DFT results

* ordered Hf0.25Zr0.25Ti0.5O2 [P1, no. 1]: PBE (remark: doubtful: it includes the strain energy of another functional's geometry) energy of mixing from HfTiO4 and ZrTiO4 in the P21 structure -0.175 meV/atom